Calculated properties

According to DFT-r2SCAN, La<sub>3</sub>V<sub>2</sub>N<sub>6</sub> in I4/mmm, #139 has a bulk resistivity at room temperature of 73 uOhm cm.
According to Boltzmann equation in PET-MAD, on a structure that the potential relaxed and DFT didn't, Li<sub>3</sub>WO<sub>3</sub>N in P6<sub>3</sub>mc, #186 (temperature: 300) has a relative coherence contribution to the lattice thermal conductivity at 300 K (BTE, machine-learned potential) of 3 %, a four-phonon scattering fraction for heat-carrying phonons at 300 K (BTE, MLIP) of 6 %, a cutoff MFP giving half of the total lattice thermal conductivity at 300 K by the BTE with a machine-learned force field of 56.9 nm, a phonon thermal conductivity along a at 300 K from the BTE with MLIP force constants of 10.52 W/(m K), a phononic thermal conductivity κ<sub>ph</sub> parallel to the crystallographic b axis at 300 K from the BTE with a machine learning potential (MLP) of 10.52 W/(m K) and a c-axis lattice thermal conductivity at 300 K from the Boltzmann transport equation with a machine-learned potential of 16.15 W/(m K).
According to r2SCAN+rVV10, MnAs4 in P21/c has a cell volume per atom of 21 Å^3/atom.
At the r2SCAN+rVV10 level, CsPbBiS<sub>3</sub> in P3m1, #156 shows a theoretical VBM–CBM gap of 1.2 eV.